Within hybrid DFT (HSE06), the Be_Al defect in YAl3N4 (space group Cm) (ordered alloy, Wyckoff position 2a, coordinated by 4 N at an average distance of 1.92 Å) (remark: this charge state isn't settled) is found to have a distance between Be and its nearest neighbor N in the -1 charge state of 1.65 Å and a beryllium displacement from the lattice site in the -1 charge state of 1.09 Å.